Computed values

PBEsol ΔSCF on HSE06 geometries predicts that an In atom (bonded to 4 O at 2.06 to 2.12 Å; 2.5 Å from the defect's centre; 0.4 Å into the amorphous Al2O3 from the interface) at an O vacancy (charge +2; 2.0 Å into the amorphous Al2O3 from the interface) in a stack of a-Al2O3/a-InGaZnO4 stack (remark: atoms' shifts narrowly missed their lab check; one small model of the interface; includes a wider rearrangement of the stack; not converged with the cell's size) has a core-level In 3d binding-energy shift (relative to the same atom without the defect) of 0.53 eV and an initial-state part of the In 3d shift (relative to the same atom without the defect) of 0.56 eV.
ωB97X-D3(BJ) predicts that gaseous SiH3(NEt2) (name: (diethylamino)silane) has a zero-point energy of 4.508 eV.
r²SCAN+rVV10 gives the reaction Si-Si + H2 → Si-H + H-Si of one molecule with one Si-Si bond in H12Si108 model of a-Si:H with 10% H (one typical bond, r = 2.33 Å, CN = 4 for the attacked Si and 4 for the leaving Si, all neighbors Si, leaving-atom angles to the bond 89°/111°/134°) (remark: barely checked against measurements; a learned potential made the glass; other bonds change too; probably about 0.2 eV too low, to judge by coupled cluster on molecules) an activation barrier (from the molecule's lowest state beside the bond) of 1.89 eV.
PBEsol ΔSCF on r²SCAN+rVV10 geometries gives a C atom (in C2H6In; bonded to 3 H and In; one of 2 alike) of the adsorbed product of the step O-H* + InMe3 → O-InMe2* + CH4 on hydroxylated α-Al2O3(0001), with 15.3 bridging OH per nm² (coverage 0.73 per nm²) (remark: its lab check passed, but had no case like this; the product may have lower forms) a core-level C 1s binding energy (from the vacuum level of the adsorbate-free surface, calibrated to one measured line) of 288.28 eV.
ωB97M-V//ωB97X-D3(BJ) predicts that gaseous Ir(iPr-amd)⁺ (cation of: (N,N'-diisopropylacetamidinato)iridium) has a ground-state spin multiplicity of 2.
r²SCAN-D4//ωB97X-D3(BJ) predicts that the gas-phase dissociative electron attachment e⁻ + WHCl4 → WCl4 + H⁻ (remark: not checked against measurements) has a thermochemical threshold energy at 0 K of 1.25 eV.
r2SCAN gives interstitial H in amorphous Ga-Zn-O with an Ga/Zn atomic ratio of 1/1 (mean for O sites in Ga3Zn1 coordination) (remark: a learned potential made the glass; not checked against measurements) an energy relative to the average O site (charge +1) of 0.26 eV.
r²SCAN-D4//ωB97X-D3(BJ) gives the reaction of SiHCl3 with Si2Cl6 to form SiHCl2SiCl3 and SiCl4 in the gas phase (remark: not checked against measurements) an activation enthalpy at 298 K (from separated reactants, singlet path) of 286.0 kJ/mol.